| compound | system | theory | remark | result |
|---|---|---|---|---|
| Cu2O(100) with 5.6 bridging OH per nm² (a model of copper's native oxide), carrying the product of O-H* + Ru(dmpd)2 → O-Ru(dmpd)* + Hdmpd | H2 adsorbed, 1.43 nm² cell | rev-vdW-DF2//r2SCAN+rVV10 | not checked against measurements; a bond of the adsorbed molecule is much longer than in the gas; the precursor's own reaction is doubtful; the reference surface relaxed to a lower form | adsorption energy for molecular (undissociated) adsorption, negative if favorable -0.09 eV |
| amorphous MoO3 with 4.1 OH per nm² (a model of molybdenum's native oxide) | reaction O-H* + MoCl5 → O-MoCl4* + HCl at a full inhibitor layer of bis(dimethylamino)dimethylsilane (bound by SiMe2(NMe2)2 + H* → SiC4H12N* + C2H7N; 2.0 per nm²), 1.46 nm² cell | HSE06-D3(BJ)//r2SCAN+rVV10 | not checked against measurements; from a constrained structure, not a true saddle; its electronic state is in doubt; one patch of a glass that a learned potential made | ETS − E(separated reactants) -0.16 eV; ETS(inhibited) − ETS(uninhibited), each at its best site -0.04 eV |
| bare (110) face of tungsten | tetrakis(dimethylamido)zirconium adsorbed on a full inhibitor layer of butanethiol (bound by BuSH → C4H9S* + ½ H2; 6.1 per nm²), 1.48 nm² cell, gas at 10 Pa | transition-state theory on rev-vdW-DF2//r2SCAN+rVV10 | not checked against measurements; with estimated vibrations | common logarithm of the fraction of sites occupied by the intact molecule at equilibrium at 250 °C, disregarding reactions -11.8 |
| amorphous SiO2 with 4.1 OH per nm² | reaction O-[C5H10F3Si]* + Ru(EtCp)2 → O-Ru(EtCp)* + [C5H10F3Si]EtCp (Ru(EtCp)2 = bis(ethylcyclopentadienyl)ruthenium) at a full inhibitor layer of (dimethylamino)dimethyl(3,3,3-trifluoropropyl)silane (bound by SiMe2(C2H4CF3)(NMe2) + H* → SiC5H10F3* + C2H7N; 2.1 per nm²), less one molecule per cell,, 1.45 nm² cell, gas at 10 Pa | transition-state theory on r2SCAN+rVV10 | not checked against measurements; a higher saddle may lie on the way; an unconfirmed saddle; one patch of a glass that a learned potential made; the slab has a lower form; with estimated vibrations | log10(A / s⁻¹) for the reaction from the adsorbed state at 250 °C 11.1; log10 k_fwd (k_fwd in s⁻¹, adsorbed reactant) at 250 °C -26.3 |
| m-HfO₂(1̄11) with surface chlorine in both bridging (6.9 nm⁻²) and terminal (2.3 nm⁻²) positions | reaction Ru(dmbd)(CO)3 → Ru(dmbd)(CO)2* + CO (Ru(dmbd)(CO)3 = tricarbonyl(2,3-dimethylbutadiene)ruthenium), 1.31 nm² cell | r2SCAN+rVV10 | includes the strain of a crowded layer | d(Ru–Cl) of the new bond in the product 2.63 Å |
| bare (111) face of copper | reaction [C4H9S]* + Hf(MeCp)2Me2 → Me* + [C4H9S]Hf(MeCp)2Me (Hf(MeCp)2Me2 = dimethylbis(methylcyclopentadienyl)hafnium) at a full inhibitor layer of butanethiol (bound by BuSH → C4H9S* + ½ H2; 6.1 per nm²), 1.48 nm² cell, gas at 10 Pa | transition-state theory on r2SCAN+rVV10 | not checked against measurements; a structure isn't fully relaxed; a surface atom is drawn up, over an unknown barrier; an inhibitor lifts off the surface, over an unknown barrier; from a constrained structure, not a true saddle; its electronic state is in doubt; the final products' energy is unknown; with estimated vibrations | log10(r_net / s⁻¹) per site at 150 °C, competing reactions neglected -48.5; log10(r_net / s⁻¹) per site at 250 °C, competing reactions neglected -39.7; log10(r_net / s⁻¹) per site at 350 °C, competing reactions neglected -33.6 |
| clean TiN(100) surface | reaction ZrCp(NMe2)3 → Zr(C5H5)(NMe2)2* + NMe2* (ZrCp(NMe2)3 = (cyclopentadienyl)tris(dimethylamido)zirconium) at a full inhibitor layer of butanethiol (bound by BuSH → C4H9S* + ½ H2; 5.6 per nm²), less one molecule per cell,, 1.78 nm² cell, gas at 10 Pa | transition-state theory on rev-vdW-DF2//r2SCAN+rVV10 | not checked against measurements; from a constrained structure, not a true saddle; its electronic state is in doubt; the final products' energy is unknown; the inhibitors move aside, over an unknown barrier; the reference layer relaxed to a lower form; with estimated vibrations | log10(r_net / s⁻¹) per site at 150 °C, competing reactions neglected -69.9; log10(r_net / s⁻¹) per site at 250 °C, competing reactions neglected -57.9; log10(r_net / s⁻¹) per site at 350 °C, competing reactions neglected -49.7 |
| hydroxylated (0001) face of hexagonal La₂O₃ at an areal OH density of 10.0 nm⁻² | HfCl4 adsorbed on a full inhibitor layer of butanethiol (bound by BuSH + OH* → C4H9S* + H2O; 5.8 per nm²), less one molecule per cell,, 1.20 nm² cell, gas at 10 Pa | transition-state theory on ωB97M-V//r2SCAN+rVV10 | not checked against measurements; the slab has a lower form; the surface has many forms, and lower ones may exist; with estimated vibrations | common logarithm of the fraction of sites occupied by the intact molecule at equilibrium at 250 °C, disregarding reactions -7.2 |
| bare Ru(0001) | reaction Hf(NMe2)4 → Hf(NMe2)3* + NMe2* (Hf(NMe2)4 = tetrakis(dimethylamido)hafnium) at a full inhibitor layer of butylsilane (bound by SiH3(nBu) → SiC4H10* + H2; 6.3 per nm²), 1.57 nm² cell, gas at 10 Pa | transition-state theory on rev-vdW-DF2//r2SCAN+rVV10 | not checked against measurements; a surface atom is drawn up, over an unknown barrier; from a constrained structure, not a true saddle; its electronic state is in doubt; the final products' energy is unknown; the inhibitors move aside, over an unknown barrier; the reference layer relaxed to a lower form; with estimated vibrations | log10(r_net / s⁻¹) per site at 150 °C, competing reactions neglected -83.6; log10(r_net / s⁻¹) per site at 250 °C, competing reactions neglected -68.9; log10(r_net / s⁻¹) per site at 350 °C, competing reactions neglected -58.9 |
| clean distorted cubic-phase TaN(100) | reaction HfCl4 → HfCl4* (between the inhibitors) at a full inhibitor layer of 3-hexyne (bound by hexyne → C6H9* + ½ H2; 3.2 per nm²), less one molecule per cell,, 1.54 nm² cell | rev-vdW-DF2//r2SCAN+rVV10 | not checked against measurements; its electronic state is in doubt; the ideal slab's distortion is peculiar to this cell | energy of the adsorbed products relative to the separated reactants -2.92 eV |
| bare (110) face of molybdenum | reaction MoCl5 → MoCl5* (between the inhibitors) at a full inhibitor layer of hexanethiol (bound by HexSH → C6H13S* + ½ H2; 5.9 per nm²), less one molecule per cell,, 1.54 nm² cell, gas at 10 Pa | transition-state theory on r2SCAN+rVV10 | not checked against measurements; from a constrained structure, not a true saddle; the adsorbed precursor is ionized, so this holds only at about one per cell; the inhibitors move aside, over an unknown barrier; the reference layer relaxed to a lower form; the top may be a constrained point on the way into the layer; with estimated vibrations | Arrhenius activation energy Ea with the adsorbed state as initial state, T = 400 °C 0.65 eV; log10(A / s⁻¹) for the reaction from the adsorbed state at 400 °C 12.2; log10 k_fwd (k_fwd in s⁻¹, adsorbed reactant) at 400 °C 7.3 |
| amorphous WO3 with 4.1 OH per nm² (a model of tungsten's native oxide) | reaction Hf(NMe2)4 → HfC8H24N4(H2)* (in which the surface's O-H bond parts, with what it took from the surface in brackets; Hf(NMe2)4 = tetrakis(dimethylamido)hafnium) at a full inhibitor layer of butylphosphonic acid (bound by BuPO3H2 + OH* → PC4H10O3* + H2O; 1.4 per nm²), less one molecule per cell,, 1.46 nm² cell | r2SCAN+rVV10 | not checked against measurements; one patch of a glass that a learned potential made | energy of the adsorbed products relative to the separated reactants -4.31 eV |
| Cl-capped silicon (100)-(2×1) surface, one Cl on each atom of the dimers | MoCl5 adsorbed, 1.18 nm² cell, gas at 10 Pa | transition-state theory on optB88-vdW//r2SCAN+rVV10 | not checked against measurements | common logarithm of the fraction of sites occupied by the intact molecule at equilibrium at 250 °C, disregarding reactions -8.5 |
| disordered RuO2 layer on Ru(0001), with 3.8 OH per nm² (a model of ruthenium's native oxide) | reaction HfCl4 → HfCl3* + Cl* at a full inhibitor layer of 3-hexyne (bound by hexyne → C6H10*; 0.6 per nm²), 1.57 nm² cell | optB88-vdW//r2SCAN+rVV10 | not checked against measurements; its electronic state is in doubt; one patch of a glass that a learned potential made | ETS − E(separated reactants) -2.09 eV; activation barrier relative to the adsorbed state 0.30 eV; ETS(inhibited) − ETS(uninhibited), each at its best site -0.23 eV; energy of the adsorbed products relative to the separated reactants -2.10 eV |
| OH-covered wurtzite CoO(0001) (5.7 bridging OH/nm²) as a model for the native oxide on Co | reaction O-H* + Mo(C6H6)2 → O-Mo(C6H6)(C6H6·H)*, 1.40 nm² cell, gas at 10 Pa | transition-state theory on rev-vdW-DF2//r2SCAN+rVV10 | this method missed its lab check on sticking probabilities; a lower path may exist; this method nearly closes the oxide's gap; with estimated vibrations | log10 k_fwd (k_fwd in s⁻¹, adsorbed reactant) at 250 °C -1.5 |
| amorphous TiO2 with 4.1 OH per nm² | reaction [C5H7O2]* + TiCl4 → Cl* + [C5H7O2]TiCl3* at a full inhibitor layer of acetylacetone (enol) (bound by Hacac + OH* → C5H7O2* + H2O; 2.0 per nm²), less one molecule per cell,, 1.46 nm² cell | r2SCAN+rVV10 | not checked against measurements; one patch of a glass that a learned potential made | energy of the adsorbed products relative to the separated reactants -0.36 eV |
| amorphous Ta₂O₅ with 4.7×10¹⁴ OH/cm² | reaction MoCl5 → MoCl4* + Cl* at a full inhibitor layer of trimethoxy(propyl)silane (bound by Si(nPr)(OMe)3 + H* → SiC5H13O2* + CH4O; 1.6 per nm²), less one molecule per cell,, 1.27 nm² cell | rev-vdW-DF2//r2SCAN+rVV10 | not checked against measurements; in the adsorbed product the ligand only bridges to the surface; one patch of a glass that a learned potential made; the slab has a lower form | energy of the adsorbed products relative to the separated reactants -1.21 eV |
| amorphous Si₃N₄ with 4.3×10¹⁴ cm⁻² NH₂ and 4.3×10¹⁴ cm⁻² NH | reaction N-H* + Hf(NMe2)4 → N-Hf(NMe2)3* + HNMe2 (Hf(NMe2)4 = tetrakis(dimethylamido)hafnium) at a full inhibitor layer of 1,2-ethanedithiol (bound by ethanedithiol + NH2* → C2H5S2* + NH3; 3.4 per nm²), 1.16 nm² cell, gas at 10 Pa | transition-state theory on optB88-vdW//r2SCAN+rVV10 | not checked against measurements; an unconfirmed saddle; its edge-sharing tetrahedra may be unusually reactive; one patch of a glass that a learned potential made; the reference layer relaxed to a lower form; the slab has a lower form; with estimated vibrations | log10 k_fwd (k_fwd in s⁻¹, adsorbed reactant) at 250 °C -10.7 |
| amorphous Al2O3 with 7.2 OH per nm² | bis(acetylacetonato)dioxomolybdenum adsorbed on a full inhibitor layer of bis(dimethylamino)dimethylsilane (bound by SiMe2(NMe2)2 + H* → SiC4H12N* + C2H7N; 1.8 per nm²), less one molecule per cell,, 1.11 nm² cell | ωB97M-V//r2SCAN+rVV10 | not checked against measurements; crowded by its periodic images; one patch of a glass that a learned potential made; the slab has a lower form | adsorption energy for molecular (undissociated) adsorption, negative if favorable -2.07 eV |
| bare C54-TiSi2(001) | reaction RuCpEt(CO)2 → C9H9O2Ru* + H* (by C-H scission; RuCpEt(CO)2 = dicarbonyl(cyclopentadienyl)(ethyl)ruthenium), 1.57 nm² cell, gas at 10 Pa | transition-state theory on r2SCAN+rVV10 | this method missed its lab check on sticking probabilities; a bond of the adsorbed molecule is much longer than in the gas; includes a rearrangement of the surface; the slab has a lower form | log10 k_fwd (k_fwd in s⁻¹, adsorbed reactant) at 250 °C 5.7 |